Computed values

crystal & symmetry & system & theory & computed smallest valence-to-conduction band gap at the same k-point [eV] \\
\hline
InGaSSe & P3m1, no. 156 & two-dimensional (2D) nanosheet, 2 layers & HSE06@PBE & 1.952 \\